DFT results

When thortveitite-type cadmium pyroarsenate is calculated with PBE0, the magnetization M is 0.00 μ_B/atom.

When Au8SnS6 in Pna21 is calculated with r²SCAN, the magnetization M is 0.00 μ_B/atom.